When ordered Hf<sub>0.5</sub>Zr<sub>0.5</sub>O<sub>2</sub> in Pc (at 10 GPa) is calculated with HSE03, the calculated E<sub>g</sub>^dir is 5.757 eV.

When Si<sub>2</sub>SbAsTe<sub>5</sub> in P3m1 is calculated with GGA-PBE (remark: doubtful: it includes the strain energy of another functional's geometry), the formation energy per atom is 0.06 eV per atom.

We ran GW (G₀W₀@PBE) on cubic WO<sub>3</sub> and found that its calculated E<sub>g</sub>^dir is 2.288 eV. In experiments on WO3 (P21/c), the smallest direct gap is 3.5 eV (direct optical gap, photoelectrochemical).

When In<sub>2</sub>AlP<sub>2</sub>As in P3m1 (on the lattice of In2GaP2As) is calculated with LAK, the calculated band gap E<sub>g</sub> is 1.29 eV.

We ran PW91 on B2 ScAl in Pm-3m (-1.5% biaxial strain in the (001) plane) and found that its electronic density of states near the Fermi level (within about 0.2 eV) is 0.407 states/eV per atom and its mean Fermi velocity ⟨v<sub>F</sub>⟩ is 4.385 10⁵ m/s.

We ran RPBE on a 2D sheet of WTe<sub>2</sub> and found that its ionisation energy is 4.60 eV.

When PbSiGe2 in R3m is calculated with LDA, the wavenumber of the lowest-lying optical phonon at the Brillouin zone centre (negative if imaginary) is 50.14 cm^-1.

When CuBiO<sub>2</sub> in R-3m is calculated with r²SCAN (remark: doubtful), the electronic density of states near the Fermi level (within about 0.2 eV) is 0.082 states/eV per atom.

When Pt<sub>3</sub>Zn<sub>3</sub>Ga<sub>2</sub> in Pm is calculated with PET-OMat-S (machine-learned potential), the Hill-averaged shear modulus G<sub>H</sub> is 27.87 GPa and the Hill-averaged Young's modulus is 77.70 GPa.

We ran r²SCAN on KZnF<sub>3</sub> in Pm-3m (on the lattice of KCdF3) (remark: doubtful) and found that its directionally averaged hole effective mass (harmonic mean) is 1.536 mₑ.

We ran MEAM (force field) on CsCl-type CoFe (-2% uniaxial strain along [110]) and found that its wavenumber of the lowest-lying optical phonon at the Brillouin zone centre (negative if imaginary) is 279.2 cm^-1.

When perovskite-type Sc<sub>3</sub>InB (at 12 GPa) is calculated with LAK, the electronic density of states near the Fermi level (within about 0.2 eV) is 0.817 states/eV per atom.